Task: estimate the GGA-PBEsol result for a neutral Ti vacancy (site 3 of 3) in TiCu2Al (P4mm) (48-atom cell).
Answer: density of states within about 0.4 eV of the Fermi level 0.567 states/eV per atom

Q: What does r2SCAN meta-GGA give for a neutral missing chlorine atom (v<sub>Cl</sub>) in a sheet of Ag<sub>2</sub>HfCl<sub>6</sub> (36-atom cell)?
A: The net spin moment of the cell is 1 μB and the largest spin moment on one atom is 0.147 μB.

Q: What does HSE06 hybrid DFT give for an arsenic atom occupying a scandium lattice site (As<sub>Sc</sub>) (site 1 of 2) in Y<sub>3</sub>ScO<sub>6</sub> (R-3) (1 in 4)?
A: The calculated widest gap near the Fermi level is 4.165 eV and the calculated gap between filled and empty levels is 4.165 eV.

Task: estimate the MGGAC result for the ordered Hf<sub>0.5</sub>Ti<sub>0.5</sub>VN<sub>2</sub> (11-20) surface (R3m) (7.5 Å film).
Answer: work function 3.4 eV

Task: estimate the SG4 result for CdNbVO<sub>6</sub> (Amm2) (remark: doubtful: the cell and its end members may not have kept one structure).
Answer: energy of mixing from CdV2O6 and CdNb2O6 in the Amm2 structure -1.802 meV/atom

Task: estimate the PBEsol+D3(BJ) result for the ordered AlP<sub>0.5</sub>As<sub>0.5</sub> (11-20) surface (P-6m2) (5.5 Å film) (remark: doubtful: it includes the strain energy of another functional's geometry).
Answer: surface energy 1.0 J/m2

Q: What does TM give for Zn<sub>3</sub>SSe<sub>2</sub> (Cc)?
A: The calculated widest gap near the Fermi level is 1.734 eV and the calculated gap between filled and empty levels is 1.734 eV.

Task: estimate the r2SCAN meta-GGA result for a lead atom occupying a silver lattice site (Pb<sub>Ag</sub>) in Pd<sub>5</sub>Ag<sub>2</sub> (C2/c) (25% Pb).
Answer: density of states within about 0.4 eV of the Fermi level 0.941 states/eV per atom

Q: What does r2SCAN meta-GGA give for the Ni<sub>3</sub>P (001) surface (Cmcm) (6.6 Å film)?
A: The mean distance to the nearest neighbour is 2.194 Å, the distance between the film's outermost nuclei is 5.381 Å and the shortest distance between two atoms is 2.150 Å.

Task: estimate the r2SCAN meta-GGA result for a neutral F vacancy in Na2RuF6 (P-31m) (27-atom cell).
Answer: density of states within about 0.4 eV of the Fermi level 0.241 states/eV per atom, spin polarisation near the Fermi level -99.82 %, net spin moment of the cell 7 μB and largest spin moment on one atom 2.023 μB

Task: estimate the PBEsol+D3(BJ) result for the body-centered cubic Sr (111) surface (10.8 Å film).
Answer: work function 2.4 eV
When Sr (fcc, Fm-3m) is measured, the work function is 2.59 eV.

Task: estimate the HSE06 hybrid DFT result for the (110) surface of Ti2NbZn3 (P4/mmm) (7.9 Å film).
Answer: work function 4.0 eV